Simulation summary

W4B3 (space group Pc) by DFT-r2SCAN -> net magnetization 0.0 μB/atom
pyrochlore lead pyrotantalate (space group No. 227) by r2SCAN+rVV10 -> net magnetization 0.0 μB/atom
Ag2CO3 (space group P21/m) by DFT-r2SCAN -> net magnetization 0.0 μB/atom
CuMo2O7 (space group No. 13) by DFT-r2SCAN -> net magnetization 0.0 μB/atom